First-principles data

HSE06 on r2SCAN geometries run on a-Ga-Zn-O (cation ratio Ga:Zn = 1:1), O atom (bonded to 3 Ga; 3.12 Å from the defect) at an O vacancy with one H 2.2 Å away (charge -1; as H on metal; the missing O was bonded to 2 Ga and 2 Zn; the metals nearest to the vacant site are Ga at 1.4 Å, Ga at 1.6 Å, Zn at 2.1 Å, Zn at 2.6 Å and Zn at 2.7 Å) (remark: such values missed their lab check; a learned potential made the glass; metals trap two of the electrons) finished: quadrupole coupling C_Q of ¹⁷O = 5.64 MHz
LAK on r2SCAN geometries run on a-InGaZnO₄ cooled at a rate of 3 × 10¹² K/s, O atom (bonded to 1 In and 2 Ga; 2.58 Å from the defect) at an O vacancy with one H 2.9 Å away (charge -1; as H on metal; the missing O was bonded to 3 In; the metals nearest to the vacant site are In at 1.9 Å, In at 1.9 Å, In at 2.0 Å, Zn at 2.9 Å and Ga at 3.5 Å) (remark: such values missed their lab check; a learned potential made the glass; metals trap two of the electrons, and in HSE06 such forms are almost never as stable as charge +1; includes a lasting rearrangement of the glass) finished: quadrupole coupling C_Q of ¹⁷O = 5.73 MHz
HSE06 on r2SCAN geometries run on a-In-Zn-O (cation ratio In:Zn = 2:1), O atom (bonded to 3 In and 1 Zn at 2.07 to 2.25 Å), no defects, quench #3 (remark: such values missed their lab check; a learned potential made the glass) finished: quadrupole coupling C_Q of ¹⁷O = -2.36 MHz
DFT-r2SCAN run on amorphous phase of In-Ga-Zn-O with 1:4:1 cation stoichiometry, O atom (bonded to 1 In and 2 Ga; 2.67 Å from the defect) at an O vacancy holding one H (charge +1; as H on metal; the missing O was bonded to 1 In and 2 Ga; nearest metals Ga at 2.0 Å, In at 2.1 Å, Ga at 2.2 Å, Ga at 3.1 Å and In at 3.6 Å) (remark: such values missed their lab check; a learned potential made the glass) finished: quadrupole coupling C_Q of ¹⁷O = 4.90 MHz, field-gradient asymmetry η = 0.53
LAK on r2SCAN geometries run on amorphous phase of In-Ga-Zn-O with 2:3:1 cation stoichiometry, O atom (bonded to 3 In and 1 Zn; 3.45 Å from the defect) at an O vacancy (charge +2; the missing O was bonded to 1 In and 2 Ga; nearest metals Ga at 2.2 Å, In at 2.2 Å, Ga at 2.8 Å, Zn at 3.0 Å and In at 3.1 Å) (remark: such values missed their lab check; a learned potential made the glass) finished: quadrupole coupling C_Q of ¹⁷O = -2.03 MHz
HSE06 on r2SCAN geometries run on amorphous In-Ga-Zn oxide (In:Ga:Zn = 3:2:1), O atom (neighbours Ga at 1.92 Å (which has 4 O), Ga at 1.96 Å (4 O), Ga at 1.97 Å (4 O), In at 2.45 Å (6 O); 2.22 Å from the defect) at an O vacancy (charge +2; the missing O was bonded to 1 In and 2 Ga; nearest metals Ga at 1.9 Å, Ga at 2.1 Å, In at 2.1 Å, In at 3.3 Å and Ga at 3.5 Å) (remark: such values missed their lab check; a learned potential made the glass; includes a lasting rearrangement of the glass) finished: quadrupole coupling C_Q of ¹⁷O = 3.03 MHz, field-gradient asymmetry η = 0.15
LAK on r2SCAN geometries run on amorphous phase of In-Ga-Zn-O with 1:1:2 cation stoichiometry, O atom (bonded to 1 Ga and 3 Zn; 3.01 Å from the defect) at an O vacancy (charge +2; the missing O was bonded to 2 Ga and 1 Zn; nearest metals Zn at 2.6 Å, Ga at 2.9 Å, Ga at 3.0 Å, Zn at 3.1 Å and Zn at 3.2 Å) (remark: such values missed their lab check; a learned potential made the glass; includes a lasting rearrangement of the glass) finished: quadrupole coupling C_Q of ¹⁷O = -2.74 MHz
DFT-r2SCAN run on a-In-Ga-O (cation ratio In:Ga = 1:5), O atom (bonded to 3 Ga at 1.84 to 1.87 Å), no defects, quench #6 (remark: such values missed their lab check; a learned potential made the glass) finished: quadrupole coupling C_Q of ¹⁷O = 4.86 MHz, field-gradient asymmetry η = 0.15
LAK on r2SCAN geometries run on amorphous phase of In-Ga-Zn-O with 3:1:1 cation stoichiometry, O atom (bonded to 2 In and 2 Zn; 3.15 Å from the defect) at an O vacancy (charge +2; the missing O was bonded to 3 In and 1 Zn; nearest metals In at 2.2 Å, In at 2.4 Å, Zn at 2.7 Å, In at 2.7 Å and Zn at 2.9 Å) (remark: such values missed their lab check; a learned potential made the glass) finished: quadrupole coupling C_Q of ¹⁷O = -2.19 MHz
LAK on r2SCAN geometries run on amorphous In-Ga-Zn oxide (In:Ga:Zn = 2:1:2), O atom (bonded to 4 In; 3.75 Å from the defect) at an O vacancy (charge 0; the missing O was bonded to 1 In, 1 Ga and 1 Zn; nearest metals Ga at 1.7 Å, Zn at 1.8 Å, Zn at 2.6 Å, In at 2.9 Å and Ga at 3.7 Å) (remark: such values missed their lab check; a learned potential made the glass) finished: quadrupole coupling C_Q of ¹⁷O = -2.86 MHz
DFT-r2SCAN run on a-Ga-Zn-O (cation ratio Ga:Zn = 1:5), O atom (bonded to 1 Ga and 2 Zn; 3.19 Å from the defect) at an O vacancy (charge 0; the missing O was bonded to 1 Ga and 3 Zn; nearest metals Zn at 1.6 Å, Ga at 1.6 Å, Zn at 2.4 Å, Zn at 2.4 Å and Ga at 3.2 Å) (remark: such values missed their lab check; a learned potential made the glass) finished: quadrupole coupling C_Q of ¹⁷O = 4.13 MHz, field-gradient asymmetry η = 0.55
HSE06 on r2SCAN geometries run on amorphous In₂O₃ (a-In₂O₃), O atom (bonded to 3 In; 3.37 Å from the defect) at interstitial H (charge -1; as a hydroxyl; nearest metals In at 2.6 Å, In at 2.7 Å, In at 2.7 Å, In at 2.7 Å and In at 2.9 Å) (remark: such values missed their lab check; a learned potential made the glass; it may ionize in a larger cell; metals trap two of the electrons, and in HSE06 such forms are almost never as stable as charge +1) finished: quadrupole coupling C_Q of ¹⁷O = 5.82 MHz
HSE06 on r2SCAN geometries run on a-In-Zn-O (cation ratio In:Zn = 1:2), O atom (bonded to 2 In and 1 Zn; 3.15 Å from the defect) at an O vacancy holding one H (charge +1; as H on metal; the missing O was bonded to 4 Zn; nearest metals Zn at 1.9 Å, Zn at 1.9 Å, Zn at 2.4 Å, Zn at 3.1 Å and Zn at 3.2 Å) (remark: such values missed their lab check; a learned potential made the glass) finished: quadrupole coupling C_Q of ¹⁷O = 4.37 MHz
HSE06 on r2SCAN geometries run on a-In-Ga-O (cation ratio In:Ga = 1:2), O atom (bonded to 1 In and 3 Ga; 3.52 Å from the defect) at an O vacancy (charge 0; the missing O was bonded to 2 Ga; nearest metals Ga at 1.6 Å, Ga at 1.7 Å, Ga at 2.6 Å, In at 3.3 Å and In at 3.5 Å) (remark: such values missed their lab check; a learned potential made the glass) finished: quadrupole coupling C_Q of ¹⁷O = 2.78 MHz
HSE06 on r2SCAN geometries run on amorphous phase of In-Ga-Zn-O with 5:1:3 cation stoichiometry, O atom (bonded to 2 In and 1 Zn; to 3 In and 1 Zn without the defect; 2.40 Å from the defect) at interstitial H (charge -1; as a hydroxyl; nearest metals In at 2.3 Å, Zn at 2.5 Å, In at 2.5 Å, In at 2.7 Å and Zn at 3.0 Å) (remark: such values missed their lab check; a learned potential made the glass; metals trap two of the electrons, and in HSE06 such forms are almost never as stable as charge +1; includes a lasting rearrangement of the glass) finished: quadrupole coupling C_Q of ¹⁷O = 5.00 MHz
LAK on r2SCAN geometries run on a-In-Zn-O (cation ratio In:Zn = 5:1), O atom (bonded to 4 In; 3.72 Å from the defect) at an O vacancy holding one H (charge +1; as H on metal; the missing O was bonded to 4 In; nearest metals In at 2.0 Å, In at 2.3 Å, In at 2.5 Å, In at 2.9 Å and Zn at 3.4 Å) (remark: such values missed their lab check; a learned potential made the glass; the sign means little, as η is near 1) finished: quadrupole coupling C_Q of ¹⁷O = -2.54 MHz
DFT-r2SCAN run on amorphous Ga-Zn oxide (Ga:Zn = 2:1), O atom (bonded to 2 Ga and 1 Zn; 2.58 Å from the defect) at an O vacancy holding two H (charge 0; as two H on metals; the missing O was bonded to 3 Ga; nearest metals Ga at 1.8 Å, Ga at 2.1 Å, Ga at 2.2 Å, Zn at 3.4 Å and Ga at 3.5 Å) (remark: such values missed their lab check; a learned potential made the glass) finished: quadrupole coupling C_Q of ¹⁷O = 5.37 MHz, field-gradient asymmetry η = 0.51
LAK on r2SCAN geometries run on amorphous phase of In-Ga-Zn-O with 2:1:3 cation stoichiometry, O atom (bonded to 2 In, 1 Ga and 1 Zn; 3.90 Å from the defect) at interstitial H (charge -1; as H on metal; nearest metals Ga at 1.6 Å, In at 2.1 Å, In at 2.9 Å, Zn at 3.4 Å and Ga at 3.7 Å) (remark: such values missed their lab check; a learned potential made the glass; usually not the lowest form at this charge; includes a lasting rearrangement of the glass; the sign means little, as η is near 1) finished: quadrupole coupling C_Q of ¹⁷O = 2.14 MHz
HSE06 on r2SCAN geometries run on amorphous Ga-Zn oxide (Ga:Zn = 5:1), O atom (bonded to 2 Ga and 1 Zn; 3.21 Å from the defect) at an O vacancy (charge 0; the missing O was bonded to 3 Ga; nearest metals Ga at 1.3 Å, Ga at 1.4 Å, Ga at 3.0 Å, Ga at 3.2 Å and Ga at 3.5 Å) (remark: such values missed their lab check; a learned potential made the glass; includes a lasting rearrangement of the glass; the sign means little, as η is near 1) finished: quadrupole coupling C_Q of ¹⁷O = 5.68 MHz
LAK on r2SCAN geometries run on amorphous In-Ga oxide (In:Ga = 2:1), O atom (bonded to 3 In and 1 Ga; to 2 In and 1 Ga without the defect; 2.67 Å from the defect) at interstitial H (charge -1; as a hydroxyl; nearest metals Ga at 2.5 Å, In at 2.5 Å, In at 2.9 Å, In at 2.9 Å and Ga at 2.9 Å) (remark: such values missed their lab check; a learned potential made the glass; metals trap two of the electrons, and in HSE06 such forms are almost never as stable as charge +1; includes a lasting rearrangement of the glass) finished: quadrupole coupling C_Q of ¹⁷O = -1.50 MHz
HSE06 on r2SCAN geometries run on a-In-Ga-O (cation ratio In:Ga = 3:1), O atom (bonded to 4 In at 2.04 to 2.32 Å), no defects, quench #8 (remark: such values missed their lab check; a learned potential made the glass) finished: quadrupole coupling C_Q of ¹⁷O = -3.44 MHz
HSE06 on r2SCAN geometries run on amorphous In-Ga-Zn oxide (In:Ga:Zn = 4:1:1), O atom (bonded to 4 In; 3.28 Å from the defect) at an O vacancy holding one H (charge -1; as H on metal; the missing O was bonded to 3 In and 1 Zn; nearest metals In at 1.9 Å, Zn at 2.2 Å, In at 2.3 Å, In at 2.5 Å and Ga at 3.2 Å) (remark: such values missed their lab check; a learned potential made the glass; it may ionize in a larger cell; metals trap two of the electrons, and in HSE06 such forms are almost never as stable as charge +1) finished: quadrupole coupling C_Q of ¹⁷O = 2.76 MHz
LAK on r2SCAN geometries run on amorphous phase of In-Ga-Zn-O with 1:2:1 cation stoichiometry, O atom (bonded to 1 In, 1 Ga and 1 Zn; 3.26 Å from the defect) at interstitial H (charge -1; as H on metal; nearest metals Zn at 1.6 Å, Zn at 1.8 Å, Zn at 2.9 Å, In at 3.3 Å and Ga at 3.5 Å) (remark: such values missed their lab check; a learned potential made the glass; usually not the lowest form at this charge; includes a lasting rearrangement of the glass) finished: quadrupole coupling C_Q of ¹⁷O = 3.91 MHz
HSE06 on r2SCAN geometries run on a-In-Zn-O (cation ratio In:Zn = 1:3), O atom (bonded to 4 Zn; 3.28 Å from the defect) at an O vacancy holding two H (charge +2; as one H on metal and a hydroxyl; the missing O was bonded to 1 In and 3 Zn; nearest metals In at 1.9 Å, Zn at 2.2 Å, Zn at 2.2 Å, Zn at 2.3 Å and In at 3.3 Å) (remark: such values missed their lab check; a learned potential made the glass) finished: quadrupole coupling C_Q of ¹⁷O = 1.37 MHz
LAK on r2SCAN geometries run on amorphous Ga₂O₃ (a-Ga₂O₃), O atom (bonded to 2 Ga; to 3 Ga without the defect; 2.84 Å from the defect) at an O vacancy (charge 0; the missing O was bonded to 3 Ga; nearest metals Ga at 1.4 Å, Ga at 1.7 Å, Ga at 2.3 Å, Ga at 3.3 Å and Ga at 3.4 Å) (remark: such values missed their lab check; a learned potential made the glass; includes a lasting rearrangement of the glass) finished: quadrupole coupling C_Q of ¹⁷O = 5.46 MHz
HSE06 on r2SCAN geometries run on a-Ga-Zn-O (cation ratio Ga:Zn = 1:2), O atom (bonded to 1 Ga and 3 Zn at 1.84 to 2.28 Å), no defects, quench #3 (remark: such values missed their lab check; a learned potential made the glass) finished: quadrupole coupling C_Q of ¹⁷O = 2.57 MHz
DFT-r2SCAN run on a-In-Zn-O (cation ratio In:Zn = 1:5), O atom (bonded to 2 In and 2 Zn; 3.04 Å from the defect) at an O vacancy (charge 0; the missing O was bonded to 4 Zn; nearest metals Zn at 1.6 Å, Zn at 1.7 Å, Zn at 1.8 Å, Zn at 2.0 Å and Zn at 3.4 Å) (remark: such values missed their lab check; a learned potential made the glass) finished: quadrupole coupling C_Q of ¹⁷O = 2.51 MHz, field-gradient asymmetry η = 0.55